WVSTe3 in P3m1, trigonal (FM spin arrangement) was studied in rev-vdW-DF2, where its ΔHf equals -0.34 eV/atom.

NbAlMo6 in P4/mmm, tetragonal (biaxially strained by +4.5% in the (001) plane) was studied in rVV10, where its density of states within about 0.2 eV of the Fermi energy equals 1.086 states/eV per atom.